First-principles data

r2SCAN run on HfNb3Mn8 in Cm, #8 finished: electrons per atom (filled shells, Hf 5d) = 3.2, band centre from the Fermi level (filled shells, Hf 5d) = -2.11 eV, electrons per atom (filled shells, Nb 4d) = 4.4, band centre from the Fermi level (filled shells, Nb 4d) = -1.93 eV, electrons per atom (filled shells, Mn 3d) = 5.7, band centre from the Fermi level (filled shells, Mn 3d) = -2.85 eV
r2SCAN+rVV10 run on La2NI3 in C2/m, #12 finished: calculated band gap = 1.8 eV
r2SCAN run on Ag2SeF6 in P42/mnm, #136 finished: formation energy = -1.5 eV/atom
r2SCAN+U run on CuMgNiF6 in P42nm, #102 finished: electron mass (in the ab plane) = 3.2 m_e
r2SCAN run on Zr2Ir3Al9 in Cmcm, #63 finished: colour CIELAB (L*) = 77, colour CIELAB (a*) = 2, colour CIELAB (b*) = 2, colour CIELAB (C*) = 3
r2SCAN + spin-orbit coupling run on CdVSbO6 in P-31c, #163 finished: r2SCAN gap with the coupling = 1.85 eV
r2SCAN+rVV10 run on Na2U2HfSe6 in C2/m, #12 finished: electrons per atom (filled shells, U 6d) = 2.1, electrons per atom (filled shells, U 5f) = 3.1, band centre from the Fermi level (filled shells, U 5f) = -0.62 eV, electrons per atom (filled shells, Hf 5d) = 2.6, electrons per atom (filled shells, Se 4p) = 4.6, band centre from the Fermi level (filled shells, Se 4p) = -3.58 eV
r2SCAN run on Rb3TlOs2O8 in P-3m1, #164 finished: electron effective mass = 6.40 m_e
r2SCAN run on Ti4CuAu3 in P4mm, #99 finished: wavelength (dip in reflectance) = 440 nm, reflectance (dip in reflectance) = 44 %
r2SCAN run on Sr2HoReO6 in Fm-3m, #225 finished: states at the Fermi level = 0.34 per eV per atom
r2SCAN run on BaAg3Ga2 in Cmcm, #63 finished: field gradient Vzz (Ba) = -6.01 ×10²¹ V/m², field gradient's asymmetry (Ba) = 0.64, quadrupole coupling size (Ba) = 34.3 MHz, highest NQR line (Ba) = 18.3 MHz, field gradient Vzz (Ga) = 3.35 ×10²¹ V/m², field gradient's asymmetry (Ga) = 0.75
r2SCAN run on In2F3 in C2/m, #12 finished: hole mass (at 12° from c) = 0.39 m_e, hole mass (along b) = 1.5 m_e, hole mass (at 12° from the normal to the bc plane) = 4.5 m_e
r2SCAN+U run on Ba2MnNbO6 in I4/mmm, #139 finished: mean Bader charge (Ba) = 1.59 e, mean Bader charge (Mn) = 1.84 e, mean Bader charge (Nb) = 2.81 e, mean Bader charge (O) = -1.30 e
r2SCAN run on YCu4Ga6 in P-6m2, #187 finished: elastic constant (C11) = 131 GPa, elastic constant (C12) = 100 GPa, elastic constant (C13) = 74.7 GPa, elastic constant (C33) = 167 GPa, elastic constant (C44) = 39.4 GPa
r2SCAN run on Cu3Au3Ga2 in R32, #155 finished: resistivity times mean free path along worst axis = 12.8 ×10⁻¹⁶ Ω m²
r2SCAN+rVV10 run on KPbSnBr6 in P-31c, #163 finished: band centre from the valence band top (filled shells, Sn 5s) = -6.21 eV, electrons per atom (filled shells, Sn 5p) = 1.7, electrons per atom (filled shells, Br 4p) = 5.4, band centre from the valence band top (filled shells, Br 4p) = -2.64 eV
r2SCAN run on V3FeRh4 in Pmc21, #26 finished: volume = 13 Å³/atom
r2SCAN run on CaC2-type YC2 finished: shear modulus = 46.9 GPa, Young's modulus = 124 GPa, Poisson ratio = 0.33, density = 4.49 g/cm³, hydrostatic bulk modulus = 114 GPa, universal anisotropy index = 9.6 [measured: density 4.58 g/cm³ (X-ray density)]
r2SCAN+rVV10 run on Rb4Pu3HfS8 in R-3m finished: nearest neighbours (Hf–S) = 2.60 Å, nearest neighbours (Pu–S) = 2.80 Å, nearest neighbours (Rb–S) = 3.26 Å
r2SCAN run on YFeCoB2 in I-4m2, #119 finished: interband ε2 (0.5 eV) = 90, interband ε2 (0.75 eV) = 31, interband ε2 (1 eV) = 19, interband ε2 (1.25 eV) = 20, interband ε2 (1.5 eV) = 20, interband ε2 (2 eV) = 14
r2SCAN run on La2Co3PtAs4 in P-4m2, #115 (remark: metallic, and in good metals electrons carry most of the heat) finished: bulk over shear modulus = 1.92, longitudinal sound speed = 4.89 km/s, transverse sound speed = 2.71 km/s, mean sound speed = 3.02 km/s, Debye temperature = 347 K, minimum lattice thermal conductivity = 0.85 W/(m K)
r2SCAN run on MgZn6Ga6 in P6/mmm, #191 finished: states at the Fermi level per eV per atom of its element (Zn 3d) = 0.013, states at the Fermi level per eV per atom of its element (Ga 4s) = 0.12, states at the Fermi level per eV per atom of its element (Ga 4p) = 0.30
r2SCAN+rVV10 run on CuTeSe3 in P-1, #2 finished: calculated band gap = 0.0 eV
r2SCAN+rVV10 run on BaAg3Te3 in P63/m, #176 finished: electrons per atom (filled shells, Te 5p) = 4.8, band centre from the Fermi level (filled shells, Te 5p) = -2.15 eV